Within DD-r²SCANH, Ca3Al2O6 (#161) is found to have a difference between the lowest direct and fundamental band gaps (E_dir − E_g) in DD-r2SCANH of 0.03 eV.